{"compound": "BaIn2", "space_group": "Imma", "method": "r2SCAN", "bulk modulus [GPa]": 35}
{"compound": "Al2SiO5", "space_group": "Imm2", "method": "r2SCAN", "bulk modulus [GPa]": 58, "measured": "Al2SiO5 (sillimanite, Pnma): bulk modulus = 164 GPa (298 K)"}
{"compound": "TaNiB", "space_group": "Cmcm", "method": "r2SCAN", "bulk modulus [GPa]": 273}
{"compound": "CuGa2AsSe2", "space_group": "I-4m2", "method": "r2SCAN", "bulk modulus [GPa]": 70}